Simulation summary

MnRuP4 (space group No. 10) by r2SCAN → formation enthalpy -0.5 eV atom⁻¹
Pd5CdP (space group No. 123), As substituting for P, 1 of 4 replaced by r2SCAN → substitution energy E_sub 0.6 eV
Ta2NbRu (space group No. 225), neutral Ta-site vacancy, 32-atom simulation cell by r2SCAN → density of states N(E) averaged over approximately E_F ± 0.4 eV 0.724 states/eV per atom
AlB2-type YB2 (space group P6/mmm), Cr substituting for Y, 1 in 8 by HSE06 → substitution energy E_sub 1.7 eV
CoPtCu2 (space group No. 99), Pd substituting for Pt, 1 of 8 replaced by r2SCAN → unit-cell edge length a 2.672 angstrom, lattice parameter c 6.965 angstrom, average distance from the dopant site to its 12 nearest neighbors 2.645 angstrom, atomic volume change ΔΩ/Ω_0 -0.098 %
Sr2PdCu3Sn4 (space group No. 115), neutral Pd-on-Sn antisite defect (site 2 of 3), 30-atom simulation cell by HSE06 → density of states N(E) averaged over approximately E_F ± 0.4 eV 0.355 states/eV per atom
Fe2Pt5Ni3 (space group No. 123), Ir substituting for Pt (site 2 of 3), x_Ir = 4% by r2SCAN → density of states N(E) averaged over approximately E_F ± 0.4 eV 0.903 states/eV per atom, spin polarization ratio near the Fermi energy -57.10 %, net spin magnetisation per cell 55.79 Bohr magnetons, maximum atom-resolved spin moment 3.310 Bohr magnetons
LaRhGa (space group No. 129), (100) surface plane, 6.4 Å thick by WC (remark: doubtful: it includes the strain energy of another functional's geometry) → surface formation energy 1.2 J m-2